Simulation summary

Crystal	Space group	System	Functional	Result
TiRh2Sn	Immm, No. 71	-	DFT-HSE06	density of states within about 0.4 eV of the Fermi level 0.239 states/eV per atom
HfNi2Si2	I4/mmm, No. 139	cadmium replacing nickel, 1-in-10 replacement	DFT-r2SCAN	density of states within about 0.4 eV of the Fermi level 0.437 states/eV per atom
Pd2PtB2	C2, No. 5	-	DFT-HSE06	density of states within about 0.4 eV of the Fermi level 0.113 states/eV per atom; energy of mixing from Pt3B2 and Pd3B2 in the R-3c structure -20.37 meV/atom
Mg3TiTa3N8	R-3m	neutral Ta vacancy, 30-atom cell	HISS	density of states within about 0.4 eV of the Fermi level 0.103 states/eV per atom
NbMo3S3Se5	Cm, No. 8	tellurium replacing selenium (site 3 of 5), 1-in-10 replacement	HSE06+D3(BJ)	density of states within about 0.4 eV of the Fermi level 0.163 states/eV per atom
HfZrNbN2	R3m	B substituting for N (next to 3 Hf and 3 Zr), 7.14% B	DFT-r2SCAN	density of states within about 0.4 eV of the Fermi level 0.334 states/eV per atom
CoNiCu2	P3m1	-	DFT-r2SCAN	density of states within about 0.4 eV of the Fermi level 0.689 states/eV per atom; spin polarisation near the Fermi level -59.53 %; largest spin moment on one atom 1.975 μB
NbCr2Se6	-	neutral missing selenium atom (next to 2 Cr and 1 Nb) in a sheet, periodic cell with 27 atoms	DFT-r2SCAN	density of states within about 0.4 eV of the Fermi level 0.293 states/eV per atom; spin polarisation near the Fermi level 27.95 %; largest spin moment on one atom 2.765 μB